Q: What does ωB97X-D3(BJ) give for gaseous ZnMePh (name: methyl(phenyl)zinc)?
A: The Zn-C distance (center to ligand) is 1.939 Å and the C-Zn-C angle is 180 degrees.

Task: estimate the ωB97X-D3(BJ) result for gaseous ZnEt(OSiMe3)⁻ (doublet, anion of: ethyl(trimethylsiloxo)zinc) (remark: the ion is at best metastable).
Answer: Zn-C distance (center to ligand) 2.045 Å, Zn-O distance 1.931 Å and C-Zn-O angle 116 degrees

Q: What does ωB97X-D3(BJ) give for the transition state for the gas-phase ligand-exchange reaction Zn(CH₃)₂ + SiH₂Cl₂ → Zn(CH₃)Cl + SiH₂ClCH₃ (singlet reaction channel)?
A: The Zn-C distance (breaking bond) is 2.13 Å, the Zn-C Mayer bond order (breaking bond) is 0.52, the Si-Cl distance (breaking bond) is 2.15 Å, the Si-Cl Mayer bond order (breaking bond) is 0.91, the Zn-Cl distance (forming bond) is 2.58 Å and the Zn-Cl Mayer bond order (forming bond) is 0.28.

Task: estimate the ωB97X-D3(BJ) result for gaseous ZnMe(hfac) (name: (hexafluoroacetylacetonato)(methyl)zinc).
Answer: Zn-C distance (center to ligand) 1.941 Å, Zn-O distance (center to ligand) 1.984 Å, C-Zn-O angle 135 degrees and O-Zn-O angle 90 degrees

Q: What does ωB97X-D3(BJ) give for gaseous ZnMe(OiPr)⁻ (doublet, anion of: isopropoxo(methyl)zinc) (remark: the ion is at best metastable)?
A: The Zn-C distance (center to ligand) is 2.041 Å, the Zn-O distance is 1.923 Å and the C-Zn-O angle is 121 degrees.

Q: What does PBE0-D3(BJ) give for gaseous ZnMe(StBu)?
A: The Zn-C distance (centre to ligand) is 1.921 Å, the Zn-S distance (centre to ligand) is 2.156 Å, the intrinsic atomic orbital charge on the central Zn is 1.17 e and the Bader charge on the central Zn is 0.83 e.

Q: What does PBE0-D3(BJ) give for gaseous [ZnMe(OMe)]2?
A: The Zn-C distance (centre to ligand) is 1.931 Å, the Zn-O distance (centre to ligand) is 1.943 Å, the intrinsic atomic orbital charge on the central Zn is 1.33 e, the Bader charge on the central Zn is 1.06 e and the distance between the two central atoms is 2.975 Å.

Task: estimate the ωB97X-D3(BJ) result for the transition state for the gas-phase silylation reaction Zn(C₂H₅)₂ + SiHCl₃ → Zn(SiCl₃)(C₂H₅) + C₂H₆ (singlet reaction channel).
Answer: Zn-C distance (breaking bond) 2.13 Å, Zn-C Mayer bond order (breaking bond) 0.59, H-Si distance (breaking bond) 1.85 Å, H-Si Mayer bond order (breaking bond) 0.53, Zn-Si distance (forming bond) 2.99 Å and Zn-Si Mayer bond order (forming bond) 0.00

Task: estimate the ωB97X-D3(BJ) result for gaseous Zn(tBu)2⁺ (doublet, cation of: bis(tert-butyl)zinc).
Answer: Zn-C distance (center to ligand) 2.089 Å and C-Zn-C angle 180 degrees

Task: estimate the ωB97X-D3(BJ) result for gaseous ZnMeCl⁺ (doublet, cation of: chloro(methyl)zinc).
Answer: Zn-C distance 2.182 Å, Zn-Cl distance 2.055 Å and C-Zn-Cl angle 180 degrees

Task: estimate the ωB97X-D3(BJ) result for the transition state of the gas-phase protolysis Zn(CH3)2 + N2H4 → Zn(NH2NH)(CH3) + CH4 (singlet path).
Answer: Zn-C distance (breaking bond) 2.24 Å, Zn-C Mayer bond order (breaking bond) 0.48, H-N distance (breaking bond) 1.32 Å, H-N Mayer bond order (breaking bond) 0.36, Zn-N distance (forming bond) 2.02 Å and Zn-N Mayer bond order (forming bond) 0.54

Q: What does ωB97X-D3(BJ) give for gaseous ZnEt2(AsH3)⁻ (doublet, anion of: (arsine)diethylzinc) (remark: the ion is at best metastable)?
A: The Zn-C distance (center to ligand) is 2.029 Å, the Zn-As distance is 2.578 Å, the As-Zn-C angle is 113 degrees and the C-Zn-C angle is 134 degrees.

Task: estimate the ωB97X-D3(BJ) result for gaseous ZnMe(Me-amd)⁺ (doublet, cation of: (N,N'-dimethylacetamidinato)(methyl)zinc).
Answer: Zn-C distance (center to ligand) 1.929 Å, shortest Zn-N distance (center to ligand) 2.124 Å, longest Zn-N distance (center to ligand) 2.131 Å, smallest C-Zn-N angle 149 degrees, largest C-Zn-N angle 150 degrees and N-Zn-N angle 61 degrees

Task: estimate the ωB97X-D3(BJ) result for gaseous ZnEt(OEt)⁺ (doublet, cation of: ethoxo(ethyl)zinc).
Answer: Zn-C distance (center to ligand) 1.932 Å, Zn-O distance 1.960 Å and C-Zn-O angle 179 degrees

Task: estimate the ωB97X-D3(BJ) result for the gas-phase reaction Zn(C₂H₅)₂ + CH₃OH → Zn(C₂H₅)(CH₃O) + C₂H₆.
Answer: Zn-C distance (reacting bond in the first reactant) 1.96 Å, Zn-C Mayer bond order (reacting bond in the first reactant) 0.97, Hirshfeld charge on the Zn in the first reactant 0.48 e, H-O distance (reacting bond in the second reactant) 0.96 Å and H-O Mayer bond order (reacting bond in the second reactant) 0.98

Q: What does ωB97X-D3(BJ) give for gaseous Zn(CH2tBu)Cl⁺ (doublet, cation of: chloro(neopentyl)zinc)?
A: The Zn-C distance (center to ligand) is 2.119 Å, the Zn-Cl distance is 2.065 Å and the C-Zn-Cl angle is 171 degrees.